extra Si atom at an interstitial site near the SiO2/Si3N4 interface, 6.6 Å into amorphous Si3N4 from interface 2, bonded to 4 N at charge +4 and to 1 H + 2 N + 1 Si at charge -2 by DFT (r2SCAN) (remark: one site in one model; its rebonding leaves an atom further out short of a bond; the defect moves or rebonds away from this site; not converged with the cell's size; the same calculation in HSE06 missed its lab check) → (+2/0) charge transition level above the a-Si3N4 VBM 1.29 eV
N vacancy near the amorphous Al2O3/amorphous Si3N4 interface, interface 2, depth 4.1 Å into a-Si3N4, 2 silicon neighbors by TASK (remark: one site in one model; a metastable level in HSE06; the glass itself may hold the carrier; its rebonding leaves an atom further out short of a bond; not converged with the cell's size; the same calculation in HSE06 missed its lab check) → (+3/+2) charge transition level above the a-Si3N4 VBM 0.09 eV